[r²SCAN] CaCoRuP2 (I-4m2): ρλ along the worst axis = 16.0 ×10⁻¹⁶ Ω m²
[r²SCAN] Pt2TaGa (P63/mmc): imaginary part of the dielectric constant due to interband transitions at 0.5 eV = 2.1, imaginary part of the dielectric constant due to interband transitions at 0.75 eV = 5.2, imaginary part of the dielectric constant due to interband transitions at 1 eV = 15, imaginary part of the dielectric constant due to interband transitions at 1.25 eV = 26, imaginary part of the dielectric constant due to interband transitions at 1.5 eV = 18, imaginary part of the dielectric constant due to interband transitions at 2 eV = 9.3
[r²SCAN] Bi2MoO6 (Pbca): bulk modulus = 51.9 GPa
[r²SCAN] Y3RhPd2In2Sn (Amm2): principal component of the electric field gradient at the indium site = -3.72 ×10²¹ V/m², asymmetry parameter of the electric field gradient at In = 0.87, magnitude of CQ(In) = 69.4 MHz, highest-frequency In NQR line = 10.8 MHz, principal component of the electric field gradient at the tin site = -5.05 ×10²¹ V/m², asymmetry parameter of the electric field gradient at Sn = 0.37
[r2SCAN shifted to the HSE06 gap] Ba2PrRuO6 (C2/m): refractive index n (λ → ∞) = 2.24, clamped-ion dielectric permittivity ε(∞) = 5.02, n(589 nm) = 2.37, long-wavelength Δn = 0.027, optical birefringence at 589 nm = 0.049, threshold energy for direct absorption of 1 per micrometer = 2.98 eV
[r²SCAN] MgFe6Ge6 (P6/mmm): principal component of the electric field gradient at the magnesium site = -0.41 ×10²¹ V/m², asymmetry parameter of the electric field gradient at Mg = 0.00, magnitude of CQ(Mg) = 1.96 MHz, highest-frequency Mg NQR line = 0.587 MHz, principal component of the electric field gradient at the iron site = -4.12 ×10²¹ V/m², asymmetry parameter of the electric field gradient at Fe = 0.37
[r²SCAN] 3R-CaGe2: imaginary part of the dielectric constant due to interband transitions at 3 eV = 24, imaginary part of the dielectric constant due to interband transitions at 5 eV = 8.8
[r2SCAN+rVV10] Hg3Se2Br2 (C2/m): elastic stiffness constant C11 = 32.7 GPa, elastic stiffness constant C12 = 19.4 GPa, elastic stiffness constant C13 = 21.5 GPa, elastic stiffness constant C22 = 30.3 GPa, elastic stiffness constant C23 = 26.2 GPa, elastic stiffness constant C33 = 38.8 GPa
[r²SCAN] TlRa2SbO6 (Fm-3m): E_f = -2.04 eV per atom
[r²SCAN] Sc3MgRh (C2/m): shortest Sc–Rh bond length = 2.75 Å, shortest Sc–Mg bond length = 3.07 Å
[r²SCAN] β-ZnC2O4: modulus of rigidity (G) = 35.2 GPa, elastic modulus = 87.0 GPa, Poisson coefficient = 0.24, mass density = 3.50 g/cm³, bulk modulus = 39.9 GPa, universal anisotropy = 3.5
[r2SCAN+rVV10] CsCu3TiSe4 (P21/m): compression modulus = 29 GPa
[r2SCAN+rVV10] ZrCl (P-3m1): imaginary part of the dielectric constant due to interband transitions at 3 eV = 4.8, imaginary part of the dielectric constant due to interband transitions at 5 eV = 6.5
[r²SCAN] Zr3Bi2Te (Cmcm): optical absorption per unit volume of a small spherical particle in water between 400 and 700 nm = 13 μm²/μm³, optical absorption per unit volume of a small spherical particle in water between 700 and 1350 nm = 4.0 μm²/μm³
[r²SCAN] Mg2Pt3Al (P-3m1): reflectance at 450 nm = 59 %, reflectance at 550 nm = 55 %, reflectance at 633 nm = 63 %, reflectance at 650 nm = 65 %
[HSE06] GaCrMoO6 (P42nm): calculated band gap = 2.25 eV